Crystal, System, Method, Remark, "Surface excess energy per unit area relative to the parent crystal, averaged over both sides [J m⁻²]", Energy with respect to the bulk monoclinic (P21/c) phase [meV per cation]
a free-standing (011) film of 5 cation layers cut from polar orthorhombic (Pmn21) HfO2, "indexed on a 3.4 × 5.1 × 3.8 Å cell, 1×2 cell, with 1 × (O²⁻ added on the positive face and O²⁻ taken off on the negative face) per 87 Å² cell", one-shot HSE06 on r²SCAN+rVV10 orbitals and geometries, not checked against measurements; includes the effect of the field from its faces' net charge; it may have no barrier to the lower form; only metastable, 1.187, 458.1
vacuum-separated ZrO2 (111) slab containing 8 cation planes and constructed from the non-centrosymmetric orthorhombic structure (space group Pca2_1), "polar axis c, bare", PBEsol on r²SCAN+rVV10 geometries, not checked against measurements; includes the effect of the field from its faces' net charge, 1.377, 298.2